| Formula | Space group | System | Method | Electron work function [eV] |
|---|---|---|---|---|
| Sc3Rh4Cu | R-3m | (0001) face, Rh termination above Sc | r2SCAN meta-GGA | 4.11 |
| antiperovskite Fe3RhN | Pm-3m | (111) face, Fe3Rh termination above N | r2SCAN meta-GGA | 4.71 |
| SrAlSi | P-6m2 | (10-10) face, Al termination above Si | r2SCAN meta-GGA | 3.87 |
| MnPt (platinum manganese) | P4/mmm | (100) face, half a layer of Mn termination above Pt | r2SCAN meta-GGA | 4.24 |
| Ti2Sn | P63/mmc | (0001) surface, ending in Ti over TiSn | r2SCAN meta-GGA | 3.05 |
| TmPdAl | Pnma | (101) surface, ending in TmPd over Tm | r2SCAN meta-GGA | 3.26 |
| Cu3Zn | Pm-3m | (110) surface, ending in CuZn over 2 Cu | r2SCAN meta-GGA | 4.09 |
| LaRh3Si2 | Imma | (110) face, Rh termination above La | r2SCAN meta-GGA | 3.07 |
| MnCo | Pm-3m | (111) surface, ending in half a plane of Co over Mn | r2SCAN meta-GGA | 3.94 |
| HfZr4C5 | I4/mmm | (101) face, C termination above Hf | r2SCAN meta-GGA | 4.27 |
| Co4Ni3 | Immm | (017) face, Co4Ni3 termination above Co4Ni3 | r2SCAN meta-GGA | 5.02 |
| IrPt3Si4 | Pm | (001) face, Si termination above Pt, Pt, Si, Si and Ir | r2SCAN meta-GGA | 4.82 |
| ErCo2Si2 | I4/mmm | (101) face, Co termination above Si | r2SCAN meta-GGA | 4.84 |
| Sc2WMn3 | C2/m | (110) face, half a layer of Mn termination above Sc | r2SCAN meta-GGA | 3.11 |
| TiW | Pmmn | (010) face, TiW termination above TiW | r2SCAN meta-GGA | 4.60 |
| Zr10Al6O | P-31m | (0001) face, 2 Zr termination above Zr3Al3 | r2SCAN meta-GGA | 3.06 |